| compound | functional | remark | reaction energy (each species adsorbed separately) [eV] |
|---|---|---|---|
| surface reaction NHN_ads → N2_ads + H_ads on single-crystal Mo(111) | r²SCAN+rVV10//rev-vdW-DF2 | not checked against measurements | -0.68 |
| cyclo[C(C(C)(CH2))CCHC(CH3)(O)CHCH]* → cyclo[C(C(C)(CH2))CCC(CH3)(O)CHCH]* + H* on Ru(10-11) | rev-vdW-DF2 | not checked against measurements | -0.12 |